PET-OMAD-S+D3(BJ) (machine-learned potential) predicts that trigonal Zn3SSeTe (No. 156) has a V/N of 22 Å^3/atom.

r2SCAN predicts that a (110) slab of B2 TiRu (10.9 Å thick film) has a vacuum work function of 4.6 eV.

PBE0 predicts that monoclinic ZrSi2N4 (No. 6) has a calculated band gap E_g of 4.0 eV.

LDA gives HfW (Pm-3m) an electronic density of states near the Fermi level (within about 0.2 eV) of 1.539 states/eV per atom and a ⟨v_F⟩ of 5.123 10⁵ m/s.

LDA predicts that a (110) slab of cubic TlI (5.9 Å thick film) (remark: doubtful: it includes the strain energy of another functional's geometry) has a specific surface energy of 0.2 J m⁻².

PBE gives a (11-20) slab of trigonal CaMgTe2 (No. 156) (4.7 Å thick film) a calculated direct gap E_g,dir of 2.494 eV.

BLYP+D3(BJ) predicts that Sb_{Cd} (site 2 of 4) in trigonal Cd4Se3Te (No. 156) (substituted fraction x = 1/16) (remark: doubtful: the moment doesn't fit the electron count, so bands are partly filled on this k-mesh) has a cell spin magnetic moment of 0.554 μ_B and a largest local magnetic moment (spin contribution) of 0.241 μ_B.

PBE predicts that neutral V_{Ti} (site 2 of 2) in monoclinic ZrTiN2 (No. 12) (24-atom simulation cell) has an electronic density of states near the Fermi level (within about 0.4 eV) of 0.335 states/eV per atom.

PBE predicts that a (100) slab of orthorhombic GaAl (No. 39) (13.7 Å thick film) has a specific surface energy of 0.7 J m⁻².

revTPSS predicts that C_{N} in rock-salt TiN (No. 225) (substituted fraction x = 1/16) (remark: doubtful: it includes the strain energy of another functional's geometry) has a substitution energy E_sub of 1.4 eV.

SCAN gives an atomically thin sheet of rhombohedral SnBiSbTe4 (No. 160) (1 ML) (remark: doubtful: it includes the strain energy of another functional's geometry) a heat of formation of -0.1 eV/atom.

PBE predicts that a (010) slab of orthorhombic Hg3Se2Te (No. 44) (20.4 Å thick film) has a mean nearest-neighbour distance of 2.708 Å, a geometric slab thickness excluding atomic radii of 18.55 Å and a shortest interatomic distance of 2.657 Å.

PBE+D3(BJ) gives trigonal ZrMoTeO8 (No. 156) a V/N of 17 Å^3/atom.

HSE06@PBE gives neutral V_{Te} (site 3 of 4) in hexagonal W3MoTe8 (No. 187) (36-atom simulation cell) a calculated width of the largest electronic gap close to E_F of 0.812 eV and a calculated energy of the lowest unoccupied state relative to the highest occupied state of 0.812 eV.

PBE gives a (100) slab of tetragonal TlGaSe2 (No. 140) (7.8 Å thick film) a VBM depth below vacuum of 5.7 eV.

PBEsol gives tetragonal ScTaO4 (No. 119) an a-axis lattice constant of 3.925 Å, a unit cell dimension c of 10.22 Å, a theoretical density of 6.117 g/cm^3, a mean nearest-neighbour distance of 1.991 Å and an average nearest-neighbor distance around Ta (CN = 6) of 1.984 Å.

PBEsol predicts that trigonal AuCuSb2 (No. 164) (remark: doubtful: the k-mesh, or the interpolation on it, may be too coarse) has an electronic density of states near the Fermi level (within about 0.4 eV) of 0.398 states/eV per atom.

TPSS gives cubic LiMgPtSn (No. 216) an electronic density of states near the Fermi level (within about 0.4 eV) of 0.258 states/eV per atom.

MACE-MPA-0 (machine-learned potential) gives a (100) slab of tetragonal YOCl (No. 129) (9.8 Å thick film) a specific surface energy of 0.7 J m⁻².

SCAN predicts that the (11-20) surface of AgCuAl3 (P3m1) (6.3 Å film) (remark: doubtful) has an electronic density of states near the Fermi level (within about 0.2 eV) of 0.255 states/eV per atom.

PBE gives Si_{Ga} (site 2 of 3) in trigonal InGa3Al2P6 (No. 156) (16.7% Si doping) an a-axis lattice constant of 3.948 Å, a unit cell dimension c of 19.22 Å, an average distance from the impurity site to the 4 nearest atoms of 2.331 Å and a change in average atomic volume of -0.517 %.

PBE+D3 predicts that cubic Cs2AgInCl6 (remark: doubtful: it includes the strain energy of another functional's geometry) has a heat of formation of -1.7 eV/atom.

PBE predicts that a (11-20) slab of hexagonal NbMoN2 (No. 187) (8.8 Å thick film) has a calculated band gap E_g of 0.0 eV.

MACE-MPA-0 (machine-learned potential) gives a (11-20) slab of rhombohedral InAlPAs (No. 160) (10.3 Å thick film) a specific surface energy of 0.5 J m⁻².